Computed values

| Formula | Space group | System | Functional | Result |
|---|---|---|---|---|
| ordered RbLiTe0.5Se0.5 | Imma, No. 74 | +1% uniaxial strain along [001] | DFT (r2SCAN) | longest distance from Te to its first shell of neighbours 2.897 Å; mean transverse strain -0.247 % |
| Ag3NbS2TeSe | Cm | +2% biaxial strain in the (001) plane | DFT (r2SCAN) | longest distance from Te to its first shell of neighbours 2.776 Å; strain normal to the (001) plane -0.770 % |
| ordered Mg0.5Cd0.25Zn0.25Te | Cm, No. 8 | -1.5% uniaxial strain along [010] | DFT (r2SCAN) | longest distance from Te to its first shell of neighbours 2.834 Å; mean transverse strain 0.463 % |
| ordered BeHg2Te0.5Se2.5 | Cm, No. 8 | -4.5% biaxial strain in the (001) plane | hybrid DFT (HSE06) | longest distance from Te to its first shell of neighbours 2.748 Å; strain normal to the (001) plane 3.222 % |
| SnGe5S2Te4 | Cm, No. 8 | -1% uniaxial strain along [100] | DFT (r2SCAN) | longest distance from Te to its first shell of neighbours 3.402 Å; mean transverse strain 0.078 % |
| KAlSeTe | I2_12_12_1, No. 24 | +3.6% uniaxial strain along [010] | DFT (r2SCAN) | longest distance from Te to its first shell of neighbours 2.639 Å; mean transverse strain -1.381 % |
| Sn2TiSe4Te2 | C2/m, No. 12 | at 3 GPa | rVV10 | longest distance from Te to its first shell of neighbours 2.862 Å; change in volume -8.945 % |
| Hf2PtSe3STe2 | Cm, No. 8 | +1% biaxial strain in the (001) plane | r²SCAN+D3(BJ) | longest distance from Te to its first shell of neighbours 2.934 Å; strain normal to the (001) plane -0.673 % |
| Ac2YTl3Te6 | C2/m, No. 12 | -1% biaxial strain in the (010) plane | hybrid DFT (HSE06) | longest distance from Te to its first shell of neighbours 3.617 Å; strain normal to the (010) plane 0.672 % |
| V2MoTe6 | C2/m, No. 12 | -0.75% uniaxial strain along [010] | r²SCAN+D3(BJ) | longest distance from Te to its first shell of neighbours 2.828 Å; mean transverse strain 0.140 % |
| Pb5Se4Te | C2/m | -0.75% uniaxial strain along [001] | hybrid DFT (HSE06) | longest distance from Te to its first shell of neighbours 3.214 Å; mean transverse strain 0.256 % |
| Sb6S3Se2Te4 | Cm | at 1.5 GPa | rVV10 | longest distance from Te to its first shell of neighbours 3.191 Å; change in volume -3.925 % |
| ordered AgGaS1.5Te0.5 | C2, No. 5 | -1.5% biaxial strain in the (001) plane | hybrid DFT (HSE06) | longest distance from Te to its first shell of neighbours 2.781 Å; strain normal to the (001) plane 1.497 % |
| Rb4Au4Se2TeS | Imm2 | at 4 GPa | DFT (r2SCAN) | longest distance from Te to its first shell of neighbours 2.572 Å; change in volume -16.07 % |
| Zn6S2TeSe3 | P1 | -0.75% uniaxial strain along [001] | DFT (r2SCAN) | longest distance from Te to its first shell of neighbours 2.598 Å; mean transverse strain 0.219 % |
| AuGeTe4 | C2/m | +1.2% biaxial strain in the (010) plane | DFT (PBEsol) | longest distance from Te to its first shell of neighbours 3.316 Å; strain normal to the (010) plane -1.241 % |